Computed values

With PET-OMAD-S (machine-learned potential), we obtain for Nb2AsP (space group Cm) (+1% uniaxial strain parallel to [100]) a volume of 16 Å³/atom. Calculations on PdNiSi (space group P3m1) (+0.5% uniaxial strain parallel to [1-100]) with LDA (VWN) yield a density of states within about 0.2 eV of the Fermi level of 0.495 states/eV per atom.